DFT results

When the band of the antisymmetric deformation of CH3 bonded to Si (mixed with the umbrella of CH3 bonded to N; 6 modes per cell) at the reacting site after the step SiMe3(NMe2) → SiMe3* + NMe2* on clean Ge(100)-p(2×2) with buckled dimers (computational cell 1.3 nm² in area) is calculated with r²SCAN+rVV10 (remark: the product may have lower forms), the ω_harm (lowest mode of the band) is 1422 cm^-1 and the harmonic wave number of the uppermost mode in the band is 1445 cm^-1.

We ran r²SCAN on HSE06 geometries on Cr on Mg's site in MgO in Fm-3m (charge 0, spin 2, about D4h symmetry, nucleus: O with 1 Cr at 2.07 Å and 5 Mg at 2.12 to 2.13 Å, 2.07 Å from the atom with the most spin, mean of 2 alike) (remark: in a test radical the isotropic part was over 25% off the all-electron value) and found that its a_iso(¹⁷O) is -0.08 MHz and its anisotropic part b of the ¹⁷O hyperfine interaction (A∥ = a_iso + 2b) is 0.92 MHz.